Computed values

At the HISS level, an O vacancy near the interface of SiO2 on Si(001) under 1.5% biaxial tension (d = 2.7 Å from interface 1 into a-SiO2, local coordination 2 × Si) (remark: one site in one model; one charge is only metastable; not converged with the cell's size; the same calculation in HSE06 missed its lab check) shows a transition level above valence band of Si (+2/+1) of -0.06 eV and a transition level above valence band of Si (+2/0) of -1.54 eV.

According to HSE06 hybrid DFT, an undercoordinated Si atom with a dangling bond and bonds to one O and two Si near the dielectric-semiconductor interface in model 2 of the HfO2/SiO2/Si(001) stack (0.6 Å from the bottom SiO2/Si(001) interface (interface 4), on the Si side) (remark: one site in one model; this method failed its lab check) has a transition level above valence band of Si (+1/0) of 0.20 eV, a transition level below conduction band of Si (+1/0) of 0.93 eV, a transition level above valence band of amorphous HfO2 (+1/0) of 2.93 eV, a transition level below conduction band of amorphous HfO2 (+1/0) of 2.62 eV, a transition level above valence band of amorphous SiO2 (+1/0) of 3.91 eV and a transition level below conduction band of amorphous SiO2 (+1/0) of 3.56 eV.

According to HSE06 hybrid DFT, the H interstitial near the interfaces of a Hf0.5Zr0.5O2/SiO2/Si(001) gate stack (2.8 Å into the amorphous SiO2 from interface 3, the second interface of SiO2 with Hf0.5Zr0.5O2, bonded to 1 O at charge +1, bonded to 1 Hf at charge -1) (remark: one site in one model; this method missed its lab check) has a transition level above valence band of Si (+1/-1) of 0.73 eV, a transition level below conduction band of Si (+1/-1) of 0.40 eV, a transition level above valence band of amorphous Hf0.5Zr0.5O2 (+1/-1) of 4.02 eV, a transition level below conduction band of amorphous Hf0.5Zr0.5O2 (+1/-1) of 1.29 eV, a transition level above valence band of amorphous SiO2 (+1/-1) of 4.55 eV and a transition level below conduction band of amorphous SiO2 (+1/-1) of 2.93 eV.

At the HISS level, a silicon dangling bond back-bonded to three silicon atoms near the interface of Si2N2O with Si(001) (1.0 Å from interface 2 on the Si side) (remark: one site in one model; the same calculation in HSE06 failed its lab check) shows a transition level above valence band of Si (+1/0) of 0.08 eV and a transition level above valence band of Si (0/-1) of 1.26 eV.

At the HISS level, Si_2O≡Si dangling bond near the interface in Si(001)/SiO2/Al2O3 (0.5 Å from the bottom SiO2/Si(001) interface (interface 4), on the Si side) (remark: one site in one model; the same calculation in HSE06 failed its lab check) shows a transition level above valence band of Si (+1/0) of 0.55 eV.

At the r2SCAN meta-GGA level, vacant N site near the junction of Si3N4 with the (111) surface of Si (d = 5.1 Å from interface 2 into a-Si3N4, local coordination 3 × Si) (remark: one site in one model; one charge is only metastable; not converged with the cell's size; the same calculation in HSE06 missed its lab check) shows a transition level above valence band of Si (+1/0) of 1.45 eV and a transition level above valence band of Si (+1/-1) of 0.84 eV.

At the HSE06 hybrid DFT level, Si DB with N_2O backbonding near the Si4O5N2/Si(001) interface (1.9 Å into the a-Si4O5N2 from interface 1) (remark: one site in one model; one charge is only metastable; this method missed its lab check) shows a transition level above valence band of Si (0/-1) of 1.59 eV, a transition level below conduction band of Si (0/-1) of -0.47 eV, a transition level above valence band of amorphous Si4O5N2 (0/-1) of 4.03 eV and a transition level below conduction band of amorphous Si4O5N2 (0/-1) of 1.98 eV.

At the r2SCAN meta-GGA level, a missing Si atom close to the HfO2/Si(001) heterointerface (site coordinated to 4 Si in the Si layer, 3.1 Å below its upper (001) interface with HfO2 (interface 1)) (remark: one site in one model; one charge is only metastable; the same calculation in HSE06 missed its lab check) shows a transition level above valence band of Si (-1/-2) of 0.78 eV.